Within hybrid DFT (HSE06), Mg on C's site next to interstitial H in C [Fd-3m] (charge +1, spin 1, about C3v symmetry, nucleus: C with 1 H at 1.01 Å and 3 C at 1.51 Å, 2.94 Å from the atom with the most spin) is found to have an isotropic ¹³C hyperfine coupling a of -8.47 MHz, an axial ¹³C hyperfine coupling b (A∥ = a + 2b) of -0.46 MHz, a net spin on the atom (in its Voronoi cell) of -0.005 electrons, a net s spin on the atom (in its PAW sphere) of -0.002 electrons and a net p spin on the atom (in its PAW sphere) of -0.005 electrons.

An O atom (bonded to 1 In, 1 Ga and 1 Zn at 1.85 to 2.21 Å) in amorphous In-Ga-Zn-O (In:Ga:Zn = 1:2:1) (melt-quench model no. 7, without defects) was studied in DFT (r2SCAN) (remark: such values missed their lab check; a learned potential made the glass), where its quadrupole coupling C_Q of ¹⁷O equals 5.18 MHz and its field-gradient asymmetry η equals 0.76.